With AM05, we obtain for a film with its surfaces parallel to the (0001) planes of Mn₂Bi₃ (≈9 Å thick, Mn → Cr substitution at the outermost Mn sites) a calculated E_gap of 0.00 eV.